r2SCAN predicts that Ag3Ca5 (Fmmm) has an a of 11.26 Å, a lattice constant b of 11.26 Å and a c-axis lattice parameter of 14.98 Å. HSE06 gives Sn2SiGe3Se12 (P1) a volume per atom of 29 Å³ per atom. MACE-MPA-0 (machine-learned potential) gives Ca12EuSr (R-3) an arithmetic mean of the Voigt and Reuss shear moduli of 7.66 GPa, a Young's modulus E in the Hill approximation of 19.92 GPa, a C11 of 36.03 GPa, a C12 of 9.78 GPa, a C13 of 4.12 GPa and a C33 of 41.38 GPa. rVV10 predicts that PtSn2S4Se2 (Cm) (remark: doubtful: it relaxed to a cell whose proportions differ from the given one's by over 8%) has an effective mass of electrons of 0.34 mₑ.